Simulation summary

- cubic Ti-In-Bi compound Ti6InBi (Pm-3, no. 200), neutral helium interstitial, 32-atom cell, from the pure elements: r²SCAN+D3(BJ)-ATM defect formation energy 2.7 eV
- trigonal magnesium cadmium sulfide (MgCd2S3) (P3m1, no. 156), neutral vacancy on the sulfur sublattice (next to 4 Cd), 24-atom cell, from the pure elements: PBEsol defect formation energy 2.8 eV
- orthorhombic cesium copper selenide (CsCuSe4) (P212121, no. 19), neutral argon interstitial, 48-atom cell, from the pure elements: PBEsol defect formation energy 1.3 eV
- Ta3CrAl2C2 (P3m1), neutral Cr vacancy, 32-atom cell, from the pure elements: BEEF-vdW (remark: doubtful: it includes the strain energy of another functional's geometry) defect formation energy 1.9 eV
- CoNi (P-3m1), neutral Ni-on-Co antisite, 36-atom cell, Ni-rich: PBEsol defect formation energy 0.0 eV
- tetragonal calcium platinum copper phosphide (Ca2Pt7CuP3) (I-4m2, no. 119), neutral vacancy on the platinum sublattice (site 2 of 4), 26-atom cell, from the pure elements: r²SCAN defect formation energy 1.8 eV
- orthorhombic Ta-Nb-Mo compound TaNb3Mo4 (Pmmm, no. 47), neutral antisite molybdenum on the niobium sublattice (site 1 of 2), 32-atom cell, from the pure elements: PBEsol defect formation energy 0.0 eV
- BeCd4SSe4 (R3m), neutral Se vacancy (site 3 of 4), 40-atom cell, from the pure elements: r²SCAN defect formation energy 2.8 eV
- orthorhombic Y-Ir-Zn compound YIrZn (Cmcm, no. 63), neutral antisite zinc on the iridium sublattice, 36-atom cell, from the pure elements: vdW-DF-cx (remark: doubtful: it includes the strain energy of another functional's geometry) defect formation energy 0.8 eV
- orthorhombic HgCd4SSe4 (Imm2, no. 44), neutral native selenium interstitial, 30-atom cell, from the pure elements: LDA (remark: doubtful: it includes the strain energy of another functional's geometry) defect formation energy 1.2 eV
- triclinic Sn2Ge5Si9 (P1, no. 1), neutral vacancy on the silicon sublattice (site 4 of 9), 32-atom cell, from the pure elements: r²SCAN defect formation energy 1.8 eV
- rhombohedral Al3In3PAs5 (R3, no. 146), neutral native aluminum interstitial, 24-atom cell, from the pure elements: MACE-MPA-0 (machine-learned potential) defect formation energy 1.7 eV
- GaAl6Sb7 (R3m), neutral Sb vacancy (site 2 of 7), 42-atom cell, from the pure elements: r²SCAN defect formation energy 3.9 eV
- triclinic hafnium zirconium vanadium nitride (HfZr3V2N6) (P-1, no. 2), neutral vacancy on the zirconium sublattice (site 2 of 2), 24-atom cell, from the pure elements: HSE06 (remark: doubtful: it includes the strain energy of another functional's geometry) defect formation energy -0.5 eV
- CuAlTiS4 (Imma), neutral Ti interstitial, 28-atom cell, from the pure elements: PET-OMAD-S (machine-learned potential) defect formation energy -1.0 eV
- orthorhombic Hf-Pd-Au compound HfPdAu2 (Pmmn, no. 59), neutral vacancy on the gold sublattice, 32-atom cell, from the pure elements: PBEsol defect formation energy 1.8 eV
- trigonal Mo3NbSSe7 (P3m1, no. 156), neutral copper interstitial, 36-atom cell, from the pure elements: rVV10 defect formation energy 0.5 eV
- tetragonal Au-Ag-Zn compound Au12Ag3Zn (P4/mmm, no. 123), neutral vacancy on the silver sublattice (site 1 of 2), 32-atom cell, from the pure elements: PBEsol defect formation energy 0.7 eV
- trigonal Zr4Mg2CN (P-3m1, no. 164), neutral vacancy on the nitrogen sublattice, 32-atom cell, from the pure elements: LDA (remark: doubtful: it includes the strain energy of another functional's geometry) defect formation energy 4.9 eV
- cubic rubidium lithium cadmium fluoride (Rb2LiCdF6) (Fm-3m, no. 225), neutral native rubidium interstitial, 40-atom cell, from the pure elements: r²SCAN defect formation energy -1.7 eV
- monoclinic cesium potassium gold antimonide (CsK3Au2Sb2) (Pm, no. 6), neutral antisite gold on the cesium sublattice, 32-atom cell, from the pure elements: optB88-vdW (remark: doubtful: it includes the strain energy of another functional's geometry) defect formation energy 1.2 eV
- monoclinic yttrium scandium gallium nitride (Y6ScGaN8) (P2/m, no. 10), neutral native nitrogen interstitial, 32-atom cell, from the pure elements: HSE06 (remark: doubtful: it includes the strain energy of another functional's geometry) defect formation energy 2.1 eV
- Sc4PtZn2Ga (R-3m), neutral Zn-on-Pt antisite, 32-atom cell, from the pure elements: r²SCAN defect formation energy 1.9 eV
- Ca6As3O2 (I4/mmm), neutral Ca interstitial, 33-atom cell, from the pure elements: r²SCAN defect formation energy -1.7 eV